Relaxed structures from a DFT study of an adlayer of N(CH3)2 on Al/Cu-terminated η2-CuAl(001) (axes b < c < a)

They can include metastable forms and reference structures, such as a clean host or a free molecule. Learned potentials proposed many of the starting structures, and made any amorphous part.

A slab (Al60C6Cu55H18N3), relaxed in rev-vdW-DF2 with the first 80 atoms held:
142
Lattice="11.861 0 0 -5.7262 10.3872 0 0 0 30" pbc="T T F"
Al 3.222 1.439 6
Cu 5.719 1.651 6.026
Al -0.295 3.516 6
Cu 2.202 3.728 6.026
Al 8.048 5.594 6
Cu -1.315 5.806 6.026
Al 4.531 7.671 6
Cu 7.028 7.883 6.026
Al 1.013 9.749 6
Cu 3.511 9.961 6.026
Al 8.217 1.863 6.053
Al 4.699 3.94 6.053
Al 1.182 6.018 6.053
Al -2.335 8.095 6.053
Al 6.008 10.173 6.053
Cu 1.074 1.818 7.314
Cu 9.417 3.895 7.314
Cu 5.9 5.973 7.314
Cu 2.382 8.05 7.314
Cu -1.135 10.128 7.314
Cu 10.333 1.429 7.399
Cu 6.815 3.507 7.399
Cu 3.298 5.584 7.399
Cu -0.219 7.662 7.399
Cu -3.737 9.739 7.399
Al 5.745 1.694 8.638
Al 2.228 3.772 8.638
Al -1.29 5.849 8.638
Al 7.054 7.926 8.638
Al 3.536 10.004 8.638
Al 2.954 0.985 8.86
Al -0.563 3.063 8.86
Al 7.78 5.14 8.86
Al 4.263 7.217 8.86
Al 0.745 9.295 8.86
Al 0.163 0.276 9.083
Al 8.507 2.353 9.083
Al 4.989 4.431 9.083
Al 1.472 6.508 9.083
Al -2.046 8.586 9.083
Cu 7.436 0.541 10.321
Cu 3.919 2.618 10.321
Cu 0.401 4.696 10.321
Cu -3.116 6.773 10.321
Cu 5.227 8.851 10.321
Cu 4.834 0.152 10.406
Cu 1.317 2.229 10.406
Cu -2.201 4.307 10.406
Cu 6.143 6.384 10.406
Cu 2.625 8.462 10.406
Al 9.552 0.107 11.668
Cu 0.189 0.319 11.694
Al 2.686 0.531 11.72
Al 6.035 2.185 11.668
Cu 8.532 2.397 11.694
Al -0.832 2.608 11.72
Al 2.517 4.262 11.668
Cu 5.015 4.474 11.694
Al 7.512 4.686 11.72
Al -1 6.34 11.668
Cu 1.497 6.551 11.694
Al 3.995 6.763 11.72
Al -4.518 8.417 11.668
Cu -2.02 8.629 11.694
Al 0.477 8.841 11.72
Cu 7.404 0.486 12.982
Cu 3.886 2.564 12.982
Cu 0.369 4.641 12.982
Cu -3.148 6.718 12.982
Cu 5.195 8.796 12.982
Cu 4.802 0.097 13.067
Cu 1.284 2.175 13.067
Cu -2.233 4.252 13.067
Cu 6.111 6.33 13.067
Cu 2.593 8.407 13.067
Al 0.214 0.362 14.305
Al 8.557 2.44 14.305
Al 5.04 4.517 14.305
Al 1.523 6.595 14.305
Al -1.995 8.672 14.305
Al 7.124 8.046 14.45
Al 5.84 1.775 14.517
Al -1.24 5.836 14.609
Al 4.292 7.225 14.645
Al 3.505 10.06 14.575
Al -0.548 3.128 14.744
Al 2.126 3.764 14.692
Al 7.752 5.172 14.733
Al 0.757 9.364 14.728
Al 2.979 0.961 14.754
Cu 3.239 5.464 15.94
Cu 5.424 9.184 15.933
Cu 10.296 1.308 15.989
Cu 4.133 2.963 16.01
Cu -2.922 7.155 15.975
Cu -0.283 7.546 15.976
Cu 6.719 3.373 16.137
Cu -3.834 9.554 16.207
Cu 7.739 1.02 16.282
Cu 0.633 5.184 16.462
Al 9.253 3.284 16.95
Al 1.942 7.3 17.002
Al 5.232 1.094 17.118
Cu 0.202 2.869 17.136
Cu 4.343 7.343 17.117
Al 6.748 7.395 17.081
Cu 2.563 1.335 17.235
Cu 0.861 9.478 17.23
Cu 7.89 5.248 17.264
Al 5.212 4.939 17.459
Al -1.718 8.936 17.489
Al 3.514 9.746 17.529
Al 0.157 0.449 17.601
Al 2.491 3.811 17.703
Al -1.526 5.966 17.654
N 3.966 4.39 19.023
N -1.636 7.557 19.016
N 4.861 10.339 19
H 9.852 1.944 19.165
H 4.764 2.434 19.289
H 3.22 6.362 19.324
H -3.735 7.38 19.318
H 0.469 7.745 19.285
H 5.539 8.36 19.393
C 10.129 1.099 19.813
C 4.492 3.314 19.889
C 3.59 5.51 19.915
C -2.816 7.532 19.904
C -0.448 7.684 19.89
C 5.231 9.263 19.944
H 9.246 0.818 20.416
H 5.393 3.658 20.428
H 10.925 1.443 20.497
H 4.462 5.855 20.499
H -2.904 8.483 20.46
H -0.508 8.6 20.505
H 3.737 2.997 20.631
H 2.801 5.197 20.623
H -2.744 6.705 20.634
H -0.37 6.813 20.567
H 4.373 8.992 20.587
H 6.063 9.585 20.598

A slab (Al60C6Cu55H18N3), relaxed in rev-vdW-DF2 with the first 80 atoms held:
142
Lattice="11.861 0 0 -5.7262 10.3872 0 0 0 30" pbc="T T F"
Al 3.222 1.439 6
Cu 5.719 1.651 6.026
Al -0.295 3.516 6
Cu 2.202 3.728 6.026
Al 8.048 5.594 6
Cu -1.315 5.806 6.026
Al 4.531 7.671 6
Cu 7.028 7.883 6.026
Al 1.013 9.749 6
Cu 3.511 9.961 6.026
Al 8.217 1.863 6.053
Al 4.699 3.94 6.053
Al 1.182 6.018 6.053
Al -2.335 8.095 6.053
Al 6.008 10.173 6.053
Cu 1.074 1.818 7.314
Cu 9.417 3.895 7.314
Cu 5.9 5.973 7.314
Cu 2.382 8.05 7.314
Cu -1.135 10.128 7.314
Cu 10.333 1.429 7.399
Cu 6.815 3.507 7.399
Cu 3.298 5.584 7.399
Cu -0.219 7.662 7.399
Cu -3.737 9.739 7.399
Al 5.745 1.694 8.638
Al 2.228 3.772 8.638
Al -1.29 5.849 8.638
Al 7.054 7.926 8.638
Al 3.536 10.004 8.638
Al 2.954 0.985 8.86
Al -0.563 3.063 8.86
Al 7.78 5.14 8.86
Al 4.263 7.217 8.86
Al 0.745 9.295 8.86
Al 0.163 0.276 9.083
Al 8.507 2.353 9.083
Al 4.989 4.431 9.083
Al 1.472 6.508 9.083
Al -2.046 8.586 9.083
Cu 7.436 0.541 10.321
Cu 3.919 2.618 10.321
Cu 0.401 4.696 10.321
Cu -3.116 6.773 10.321
Cu 5.227 8.851 10.321
Cu 4.834 0.152 10.406
Cu 1.317 2.229 10.406
Cu -2.201 4.307 10.406
Cu 6.143 6.384 10.406
Cu 2.625 8.462 10.406
Al 9.552 0.107 11.668
Cu 0.189 0.319 11.694
Al 2.686 0.531 11.72
Al 6.035 2.185 11.668
Cu 8.532 2.397 11.694
Al -0.832 2.608 11.72
Al 2.517 4.262 11.668
Cu 5.015 4.474 11.694
Al 7.512 4.686 11.72
Al -1 6.34 11.668
Cu 1.497 6.551 11.694
Al 3.995 6.763 11.72
Al -4.518 8.417 11.668
Cu -2.02 8.629 11.694
Al 0.477 8.841 11.72
Cu 7.404 0.486 12.982
Cu 3.886 2.564 12.982
Cu 0.369 4.641 12.982
Cu -3.148 6.718 12.982
Cu 5.195 8.796 12.982
Cu 4.802 0.097 13.067
Cu 1.284 2.175 13.067
Cu -2.233 4.252 13.067
Cu 6.111 6.33 13.067
Cu 2.593 8.407 13.067
Al 0.214 0.362 14.305
Al 8.557 2.44 14.305
Al 5.04 4.517 14.305
Al 1.523 6.595 14.305
Al -1.995 8.672 14.305
Al -1.256 5.971 14.501
Al 7.14 8.016 14.513
Al 5.755 1.711 14.626
Al 3.506 10.032 14.568
Al -0.575 3.12 14.689
Al 2.26 3.705 14.657
Al 7.796 5.187 14.75
Al 4.306 7.229 14.653
Al 0.776 9.31 14.748
Al 2.981 1.019 14.824
Cu 10.281 1.287 15.933
Cu 3.217 5.488 15.941
Cu 0.637 5.082 15.982
Cu 5.42 9.205 15.962
Cu 6.74 3.339 16.088
Cu -0.256 7.507 16.14
Cu 7.736 0.948 16.231
Cu -2.82 7.262 16.22
Cu -3.896 9.658 16.204
Cu 4.148 3.027 16.326
Al 9.042 3.052 17.018
Al 5.406 5.158 17.026
Al -1.556 9.55 17.003
Cu -0.154 3.03 17.145
Cu 4.292 7.386 17.12
Cu 2.318 1.573 17.236
Cu 7.924 5.278 17.234
Al -1.454 5.377 17.184
Al 6.799 7.528 17.212
Cu 0.955 9.379 17.269
Al 1.839 6.959 17.5
Al 0.063 0.563 17.625
Al 3.492 9.73 17.569
Al 5.67 1.431 17.665
Al 2.12 4.024 17.703
N 10.529 0.015 19.026
N 1.926 5.575 19.038
H 9.692 1.971 19.206
H -0.164 5.276 19.338
H 4.013 5.902 19.332
H 5.629 3.83 19.413
H 5.57 8.456 19.435
N 5.834 1.737 19.464
C 10.012 1.134 19.845
C 0.743 5.501 19.92
C 3.092 5.798 19.925
H 0.354 10.071 19.877
C 5.226 9.35 19.977
C 5.681 3.001 20.138
C 5.946 0.643 20.405
H 9.145 0.807 20.445
H 0.589 6.461 20.445
H 10.792 1.517 20.528
H 2.961 6.726 20.51
H 3.213 4.956 20.629
H 4.383 9.05 20.627
H 6.047 9.713 20.62
H 0.862 4.703 20.675
H 4.759 3.037 20.76
H 6.537 3.212 20.815
H 5.044 0.553 21.05
H 6.815 0.777 21.085

A slab (Al60C6Cu55H18N3), relaxed in rev-vdW-DF2 with the first 80 atoms held:
142
Lattice="11.861 0 0 -5.7262 10.3872 0 0 0 30" pbc="T T F"
Al 3.222 1.439 6
Cu 5.719 1.651 6.026
Al -0.295 3.516 6
Cu 2.202 3.728 6.026
Al 8.048 5.594 6
Cu -1.315 5.806 6.026
Al 4.531 7.671 6
Cu 7.028 7.883 6.026
Al 1.013 9.749 6
Cu 3.511 9.961 6.026
Al 8.217 1.863 6.053
Al 4.699 3.94 6.053
Al 1.182 6.018 6.053
Al -2.335 8.095 6.053
Al 6.008 10.173 6.053
Cu 1.074 1.818 7.314
Cu 9.417 3.895 7.314
Cu 5.9 5.973 7.314
Cu 2.382 8.05 7.314
Cu -1.135 10.128 7.314
Cu 10.333 1.429 7.399
Cu 6.815 3.507 7.399
Cu 3.298 5.584 7.399
Cu -0.219 7.662 7.399
Cu -3.737 9.739 7.399
Al 5.745 1.694 8.638
Al 2.228 3.772 8.638
Al -1.29 5.849 8.638
Al 7.054 7.926 8.638
Al 3.536 10.004 8.638
Al 2.954 0.985 8.86
Al -0.563 3.063 8.86
Al 7.78 5.14 8.86
Al 4.263 7.217 8.86
Al 0.745 9.295 8.86
Al 0.163 0.276 9.083
Al 8.507 2.353 9.083
Al 4.989 4.431 9.083
Al 1.472 6.508 9.083
Al -2.046 8.586 9.083
Cu 7.436 0.541 10.321
Cu 3.919 2.618 10.321
Cu 0.401 4.696 10.321
Cu -3.116 6.773 10.321
Cu 5.227 8.851 10.321
Cu 4.834 0.152 10.406
Cu 1.317 2.229 10.406
Cu -2.201 4.307 10.406
Cu 6.143 6.384 10.406
Cu 2.625 8.462 10.406
Al 9.552 0.107 11.668
Cu 0.189 0.319 11.694
Al 2.686 0.531 11.72
Al 6.035 2.185 11.668
Cu 8.532 2.397 11.694
Al -0.832 2.608 11.72
Al 2.517 4.262 11.668
Cu 5.015 4.474 11.694
Al 7.512 4.686 11.72
Al -1 6.34 11.668
Cu 1.497 6.551 11.694
Al 3.995 6.763 11.72
Al -4.518 8.417 11.668
Cu -2.02 8.629 11.694
Al 0.477 8.841 11.72
Cu 7.404 0.486 12.982
Cu 3.886 2.564 12.982
Cu 0.369 4.641 12.982
Cu -3.148 6.718 12.982
Cu 5.195 8.796 12.982
Cu 4.802 0.097 13.067
Cu 1.284 2.175 13.067
Cu -2.233 4.252 13.067
Cu 6.111 6.33 13.067
Cu 2.593 8.407 13.067
Al 0.214 0.362 14.305
Al 8.557 2.44 14.305
Al 5.04 4.517 14.305
Al 1.523 6.595 14.305
Al -1.995 8.672 14.305
Al 5.768 1.808 14.49
Al 7.08 8.044 14.496
Al 2.242 3.813 14.614
Al -1.259 5.802 14.638
Al 3.581 10.008 14.577
Al 3.006 0.99 14.747
Al -0.525 3.117 14.726
Al 7.753 5.16 14.743
Al 0.738 9.337 14.654
Al 4.317 7.259 14.771
Cu -0.289 7.563 15.941
Cu 7.628 0.898 15.958
Cu 10.237 1.347 15.961
Cu -2.899 7.121 15.996
Cu 6.777 3.293 16.145
Cu 3.242 5.453 16.087
Cu -3.801 9.557 16.129
Cu 4.134 3.05 16.196
Cu 0.674 5.192 16.28
Cu 5.47 9.378 16.289
Al 0.577 1.199 16.979
Al 1.957 7.319 17.025
Al 5.497 5.124 17.103
Cu 0.819 9.439 17.13
Cu 2.998 1.087 17.247
Al 5.428 1.198 17.17
Cu -0.842 3.524 17.185
Cu 8.19 5.041 17.228
Al 6.861 7.463 17.181
Cu 4.393 7.426 17.291
Al -1.702 8.99 17.466
Al 8.764 2.518 17.586
Al 1.965 3.502 17.632
Al 3.309 9.912 17.556
Al -1.382 6.029 17.678
N 8.949 1.014 18.999
N -1.584 7.62 19.013
H 11.061 1.267 19.191
H -3.667 7.265 19.315
H 0.492 8.005 19.315
H 6.873 0.736 19.392
N 2.249 3.831 19.414
H 1.523 5.796 19.397
C 10.172 1.133 19.826
H 2.974 1.89 19.794
C 7.816 0.879 19.942
C -2.768 7.526 19.894
C -0.43 7.882 19.904
C 2.128 5.128 20.03
H 3.113 5.624 20.189
C 2.95 2.891 20.26
H 10.314 0.225 20.439
H 4.007 3.19 20.445
H -2.95 8.488 20.406
H 10.111 2.006 20.499
H -0.588 8.812 20.48
H 7.958 0.005 20.604
H 7.725 1.78 20.574
H -0.291 7.052 20.619
H -2.628 6.742 20.659
H 1.63 5.063 21.02
H 2.459 2.797 21.25

A slab (Al60C6Cu55H18N3), relaxed in rev-vdW-DF2 with the first 80 atoms held:
142
Lattice="11.861 0 0 -5.7262 10.3872 0 0 0 30" pbc="T T F"
Al 3.222 1.439 6
Cu 5.719 1.651 6.026
Al -0.295 3.516 6
Cu 2.202 3.728 6.026
Al 8.048 5.594 6
Cu -1.315 5.806 6.026
Al 4.531 7.671 6
Cu 7.028 7.883 6.026
Al 1.013 9.749 6
Cu 3.511 9.961 6.026
Al 8.217 1.863 6.053
Al 4.699 3.94 6.053
Al 1.182 6.018 6.053
Al -2.335 8.095 6.053
Al 6.008 10.173 6.053
Cu 1.074 1.818 7.314
Cu 9.417 3.895 7.314
Cu 5.9 5.973 7.314
Cu 2.382 8.05 7.314
Cu -1.135 10.128 7.314
Cu 10.333 1.429 7.399
Cu 6.815 3.507 7.399
Cu 3.298 5.584 7.399
Cu -0.219 7.662 7.399
Cu -3.737 9.739 7.399
Al 5.745 1.694 8.638
Al 2.228 3.772 8.638
Al -1.29 5.849 8.638
Al 7.054 7.926 8.638
Al 3.536 10.004 8.638
Al 2.954 0.985 8.86
Al -0.563 3.063 8.86
Al 7.78 5.14 8.86
Al 4.263 7.217 8.86
Al 0.745 9.295 8.86
Al 0.163 0.276 9.083
Al 8.507 2.353 9.083
Al 4.989 4.431 9.083
Al 1.472 6.508 9.083
Al -2.046 8.586 9.083
Cu 7.436 0.541 10.321
Cu 3.919 2.618 10.321
Cu 0.401 4.696 10.321
Cu -3.116 6.773 10.321
Cu 5.227 8.851 10.321
Cu 4.834 0.152 10.406
Cu 1.317 2.229 10.406
Cu -2.201 4.307 10.406
Cu 6.143 6.384 10.406
Cu 2.625 8.462 10.406
Al 9.552 0.107 11.668
Cu 0.189 0.319 11.694
Al 2.686 0.531 11.72
Al 6.035 2.185 11.668
Cu 8.532 2.397 11.694
Al -0.832 2.608 11.72
Al 2.517 4.262 11.668
Cu 5.015 4.474 11.694
Al 7.512 4.686 11.72
Al -1 6.34 11.668
Cu 1.497 6.551 11.694
Al 3.995 6.763 11.72
Al -4.518 8.417 11.668
Cu -2.02 8.629 11.694
Al 0.477 8.841 11.72
Cu 7.404 0.486 12.982
Cu 3.886 2.564 12.982
Cu 0.369 4.641 12.982
Cu -3.148 6.718 12.982
Cu 5.195 8.796 12.982
Cu 4.802 0.097 13.067
Cu 1.284 2.175 13.067
Cu -2.233 4.252 13.067
Cu 6.111 6.33 13.067
Cu 2.593 8.407 13.067
Al 0.214 0.362 14.305
Al 8.557 2.44 14.305
Al 5.04 4.517 14.305
Al 1.523 6.595 14.305
Al -1.995 8.672 14.305
Al 2.254 3.889 14.496
Al 7.076 8.04 14.49
Al 5.776 1.648 14.637
Al -1.245 5.853 14.578
Al 3.55 10.045 14.614
Al 2.927 1.004 14.743
Al 7.773 5.183 14.654
Al 4.315 7.223 14.747
Al 0.783 9.349 14.725
Al -0.509 3.104 14.771
Cu 6.746 3.408 15.942
Cu 4.136 2.966 15.995
Cu -2.925 7.13 15.959
Cu -0.315 7.579 15.961
Cu 10.276 1.299 16.087
Cu 3.234 5.401 16.13
Cu -3.776 9.525 16.145
Cu 5.442 9.281 16.196
Cu 7.709 1.037 16.28
Cu 0.644 5.223 16.29
Al 8.991 3.164 17.025
Al 1.886 7.43 16.98
Al 0.67 0.969 17.103
Cu 7.854 5.284 17.131
Cu 3.359 0.888 17.228
Al 2.034 3.308 17.181
Cu 4.308 7.319 17.247
Al 6.737 7.43 17.171
Cu 0.471 9.753 17.185
Cu -0.434 3.272 17.291
Al 5.333 4.833 17.466
Al -1.517 5.758 17.557
Al -1.787 8.753 17.586
Al 3.273 9.733 17.633
Al 5.652 1.87 17.676
N 5.45 3.462 19.012
N -1.601 7.248 18.999
H 0.51 7.5 19.191
H 3.368 3.106 19.314
H 7.527 3.845 19.314
H 8.554 1.637 19.397
H -3.677 6.97 19.393
N 3.558 10.061 19.414
C -0.378 7.367 19.826
H 4.282 8.12 19.797
C 4.267 3.367 19.893
C 6.605 3.723 19.903
C -2.734 7.114 19.943
C 9.162 0.971 20.03
H 10.146 1.47 20.187
C 4.261 9.122 20.26
H 4.085 4.327 20.408
H -0.236 6.459 20.439
H 5.319 9.42 20.442
H 6.448 4.654 20.479
H -0.439 8.24 20.499
H 6.743 2.893 20.619
H -2.592 6.24 20.606
H -2.825 8.016 20.573
H 4.407 2.581 20.657
H 8.666 0.905 21.021
H 3.772 9.03 21.252

A slab (Al60C8Cu55H24N4), relaxed in rev-vdW-DF2 with the first 80 atoms held:
151
Lattice="11.861 0 0 -5.7262 10.3872 0 0 0 30" pbc="T T F"
Al 3.222 1.439 6
Cu 5.719 1.651 6.026
Al -0.295 3.516 6
Cu 2.202 3.728 6.026
Al 8.048 5.594 6
Cu -1.315 5.806 6.026
Al 4.531 7.671 6
Cu 7.028 7.883 6.026
Al 1.013 9.749 6
Cu 3.511 9.961 6.026
Al 8.217 1.863 6.053
Al 4.699 3.94 6.053
Al 1.182 6.018 6.053
Al -2.335 8.095 6.053
Al 6.008 10.173 6.053
Cu 1.074 1.818 7.314
Cu 9.417 3.895 7.314
Cu 5.9 5.973 7.314
Cu 2.382 8.05 7.314
Cu -1.135 10.128 7.314
Cu 10.333 1.429 7.399
Cu 6.815 3.507 7.399
Cu 3.298 5.584 7.399
Cu -0.219 7.662 7.399
Cu -3.737 9.739 7.399
Al 5.745 1.694 8.638
Al 2.228 3.772 8.638
Al -1.29 5.849 8.638
Al 7.054 7.926 8.638
Al 3.536 10.004 8.638
Al 2.954 0.985 8.86
Al -0.563 3.063 8.86
Al 7.78 5.14 8.86
Al 4.263 7.217 8.86
Al 0.745 9.295 8.86
Al 0.163 0.276 9.083
Al 8.507 2.353 9.083
Al 4.989 4.431 9.083
Al 1.472 6.508 9.083
Al -2.046 8.586 9.083
Cu 7.436 0.541 10.321
Cu 3.919 2.618 10.321
Cu 0.401 4.696 10.321
Cu -3.116 6.773 10.321
Cu 5.227 8.851 10.321
Cu 4.834 0.152 10.406
Cu 1.317 2.229 10.406
Cu -2.201 4.307 10.406
Cu 6.143 6.384 10.406
Cu 2.625 8.462 10.406
Al 9.552 0.107 11.668
Cu 0.189 0.319 11.694
Al 2.686 0.531 11.72
Al 6.035 2.185 11.668
Cu 8.532 2.397 11.694
Al -0.832 2.608 11.72
Al 2.517 4.262 11.668
Cu 5.015 4.474 11.694
Al 7.512 4.686 11.72
Al -1 6.34 11.668
Cu 1.497 6.551 11.694
Al 3.995 6.763 11.72
Al -4.518 8.417 11.668
Cu -2.02 8.629 11.694
Al 0.477 8.841 11.72
Cu 7.404 0.486 12.982
Cu 3.886 2.564 12.982
Cu 0.369 4.641 12.982
Cu -3.148 6.718 12.982
Cu 5.195 8.796 12.982
Cu 4.802 0.097 13.067
Cu 1.284 2.175 13.067
Cu -2.233 4.252 13.067
Cu 6.111 6.33 13.067
Cu 2.593 8.407 13.067
Al 0.214 0.362 14.305
Al 8.557 2.44 14.305
Al 5.04 4.517 14.305
Al 1.523 6.595 14.305
Al -1.995 8.672 14.305
Al 2.259 3.896 14.475
Al 7.083 8.052 14.484
Al 5.766 1.634 14.646
Al 7.772 5.176 14.643
Al -1.239 5.848 14.565
Al 3.567 10.054 14.61
Al 2.917 1.003 14.747
Al 4.321 7.223 14.744
Al 0.802 9.347 14.742
Al -0.522 3.083 14.751
Cu 6.751 3.403 15.932
Cu -2.933 7.105 15.934
Cu 4.139 2.963 15.991
Cu -0.33 7.58 15.957
Cu 10.307 1.266 16.134
Cu 3.233 5.393 16.114
Cu 5.458 9.283 16.204
Cu -3.817 9.558 16.156
Cu 7.703 1 16.264
Cu 0.657 5.198 16.25
Al 1.88 7.433 16.943
Al 8.977 3.117 17.042
Al 1.978 3.147 17.062
Cu 7.857 5.265 17.119
Cu 0.268 9.845 17.142
Cu 3.507 0.792 17.188
Cu -0.448 3.259 17.247
Cu 4.299 7.317 17.239
Al 6.742 7.422 17.154
Al 5.325 4.855 17.45
Al -1.491 5.705 17.514
Al 0.589 0.808 17.59
Al -1.873 8.658 17.605
Al 3.321 9.722 17.627
Al 5.687 1.937 17.693
N 5.428 3.511 19.011
N -1.593 7.143 18.991
H 0.494 7.558 19.13
H 3.342 3.128 19.236
N 0.659 0.636 19.416
H 8.93 1.657 19.436
H 7.493 3.908 19.363
H -3.633 6.714 19.432
H 6.921 8.923 19.432
N 3.253 9.94 19.445
H 0.553 2.711 19.783
C 4.215 3.399 19.849
C -0.355 7.314 19.785
H 3.312 7.867 19.833
C 6.552 3.809 19.928
C -2.68 6.868 19.96
C 8.763 0.807 20.12
C -4.955 9.776 20.13
C 0.625 1.757 20.331
H -0.116 6.389 20.34
H 4.001 4.357 20.356
C 3.162 8.823 20.363
H 7.727 0.893 20.523
H 6.375 4.76 20.462
H -2.459 5.953 20.54
H -0.466 8.14 20.51
H 4.339 2.615 20.618
H 6.668 3.006 20.677
H -2.794 7.707 20.667
H -4.025 9.735 20.741
H 6.054 9.615 20.822
H 2.172 8.783 20.87
H 9.454 0.935 20.978
H -0.243 1.704 21.02
H 1.538 1.792 20.966
H 3.929 8.886 21.162

A slab (Al60C8Cu55H24N4), relaxed in rev-vdW-DF2 with the first 80 atoms held:
151
Lattice="11.861 0 0 -5.7262 10.3872 0 0 0 30" pbc="T T F"
Al 3.222 1.439 6
Cu 5.719 1.651 6.026
Al -0.295 3.516 6
Cu 2.202 3.728 6.026
Al 8.048 5.594 6
Cu -1.315 5.806 6.026
Al 4.531 7.671 6
Cu 7.028 7.883 6.026
Al 1.013 9.749 6
Cu 3.511 9.961 6.026
Al 8.217 1.863 6.053
Al 4.699 3.94 6.053
Al 1.182 6.018 6.053
Al -2.335 8.095 6.053
Al 6.008 10.173 6.053
Cu 1.074 1.818 7.314
Cu 9.417 3.895 7.314
Cu 5.9 5.973 7.314
Cu 2.382 8.05 7.314
Cu -1.135 10.128 7.314
Cu 10.333 1.429 7.399
Cu 6.815 3.507 7.399
Cu 3.298 5.584 7.399
Cu -0.219 7.662 7.399
Cu -3.737 9.739 7.399
Al 5.745 1.694 8.638
Al 2.228 3.772 8.638
Al -1.29 5.849 8.638
Al 7.054 7.926 8.638
Al 3.536 10.004 8.638
Al 2.954 0.985 8.86
Al -0.563 3.063 8.86
Al 7.78 5.14 8.86
Al 4.263 7.217 8.86
Al 0.745 9.295 8.86
Al 0.163 0.276 9.083
Al 8.507 2.353 9.083
Al 4.989 4.431 9.083
Al 1.472 6.508 9.083
Al -2.046 8.586 9.083
Cu 7.436 0.541 10.321
Cu 3.919 2.618 10.321
Cu 0.401 4.696 10.321
Cu -3.116 6.773 10.321
Cu 5.227 8.851 10.321
Cu 4.834 0.152 10.406
Cu 1.317 2.229 10.406
Cu -2.201 4.307 10.406
Cu 6.143 6.384 10.406
Cu 2.625 8.462 10.406
Al 9.552 0.107 11.668
Cu 0.189 0.319 11.694
Al 2.686 0.531 11.72
Al 6.035 2.185 11.668
Cu 8.532 2.397 11.694
Al -0.832 2.608 11.72
Al 2.517 4.262 11.668
Cu 5.015 4.474 11.694
Al 7.512 4.686 11.72
Al -1 6.34 11.668
Cu 1.497 6.551 11.694
Al 3.995 6.763 11.72
Al -4.518 8.417 11.668
Cu -2.02 8.629 11.694
Al 0.477 8.841 11.72
Cu 7.404 0.486 12.982
Cu 3.886 2.564 12.982
Cu 0.369 4.641 12.982
Cu -3.148 6.718 12.982
Cu 5.195 8.796 12.982
Cu 4.802 0.097 13.067
Cu 1.284 2.175 13.067
Cu -2.233 4.252 13.067
Cu 6.111 6.33 13.067
Cu 2.593 8.407 13.067
Al 0.214 0.362 14.305
Al 8.557 2.44 14.305
Al 5.04 4.517 14.305
Al 1.523 6.595 14.305
Al -1.995 8.672 14.305
Al 2.258 3.896 14.476
Al 7.082 8.05 14.484
Al 5.766 1.634 14.647
Al 7.772 5.176 14.644
Al -1.239 5.849 14.564
Al 3.567 10.053 14.61
Al 2.917 1.004 14.746
Al 4.321 7.223 14.744
Al 0.803 9.347 14.741
Al -0.522 3.084 14.75
Cu 6.751 3.403 15.934
Cu -2.933 7.105 15.936
Cu 4.138 2.963 15.991
Cu -0.33 7.58 15.956
Cu 10.308 1.267 16.134
Cu 3.233 5.395 16.114
Cu 0.657 5.197 16.248
Cu 5.459 9.282 16.203
Cu -3.814 9.556 16.151
Cu 7.703 1 16.263
Al 1.881 7.435 16.944
Al 8.979 3.117 17.043
Al 1.981 3.154 17.067
Cu 7.856 5.264 17.121
Cu 0.264 9.848 17.14
Cu 3.509 0.789 17.187
Cu -0.445 3.257 17.247
Cu 4.298 7.32 17.241
Al 6.741 7.421 17.156
Al 5.323 4.855 17.45
Al -1.489 5.703 17.512
Al 0.598 0.806 17.579
Al -1.872 8.655 17.607
Al 3.323 9.728 17.627
Al 5.686 1.938 17.694
N 5.423 3.512 19.012
N -1.588 7.137 18.993
H 0.498 7.565 19.127
H 3.338 3.118 19.237
N 0.687 0.629 19.404
H 8.764 1.659 19.425
H 7.485 3.919 19.368
H -3.624 6.694 19.44
H -4.696 8.944 19.401
N 3.24 9.953 19.444
H 0.381 2.683 19.775
C 4.209 3.398 19.85
C -0.348 7.31 19.783
H 3.465 7.894 19.84
C 6.544 3.816 19.931
C -2.669 6.85 19.964
C 8.639 0.801 20.108
C -4.839 9.777 20.109
C 0.52 1.735 20.322
H -0.101 6.383 20.331
H 3.989 4.357 20.351
C 3.225 8.834 20.364
H 7.588 0.815 20.478
H 6.361 4.768 20.464
H -2.44 5.932 20.537
H -0.461 8.13 20.515
H 4.337 2.618 20.623
H 6.663 3.016 20.682
H -2.784 7.683 20.679
H 6.156 9.515 20.753
H -3.943 9.82 20.767
H 2.233 8.71 20.853
H 9.293 0.981 20.985
H -0.364 1.599 20.98
H 1.403 1.849 20.988
H 3.969 8.963 21.177
